First-principles data

compound	method	remark	thermochemical onset at 0 K [eV]
gas-phase ion-pair formation e⁻ + Nb(OEt)3 → Nb(OEt)2⁺ + OEt⁻ + e⁻	PBE0-D3(BJ)//ωB97X-D3(BJ)	not checked against measurements	8.86